Computed values

r²SCAN predicts that Li2CuAl (space group F-43m) has a ratio of the second-greatest to the greatest of the three principal plasma energies of 1. HSE gives Cu3TeS3Cl (space group R3m) a formation energy of -0.33 eV per atom. r2SCAN+rVV10 predicts that orthorhombic C1 Pa2 S3 (space group Ibam) has a magnetic moment of 0.00 μB per atom. r2SCAN+D4 predicts that rhombohedral Ag6 As1 I3 (space group R-3c) has a calculated band gap of 0.00 eV. r²SCAN predicts that RbTlZrCl6 (space group F-43m) has a formation energy of -2.03 eV per atom. r2SCAN+rVV10 gives PbSnF4 (space group Aem2) a lowest optical vibration at Γ of 33 cm⁻¹, a highest vibration at Γ, with the longitudinal shift of 434 cm⁻¹ and a least principal static permittivity of 12.77. r2SCAN+rVV10 predicts that orthorhombic Ag2 F4 Hg1 (space group Pbam) has a formation energy of -1.34 eV per atom. GGA-PBEsol predicts that hexagonal Ca1 H1 La1 N2 (space group P63mc) has a volume of 14.0 Å³ per atom.